Simulation summary

formula  symmetry  functional  remark  result
Al2In3P4Sb  R3m  PBEsol  without LO-TO splitting  highest optical phonon frequency at Γ 415 cm-1
AuMoV2  P4/mmm  PBEsol  -  Debye temperature ΘD from the average sound velocity 345.6 K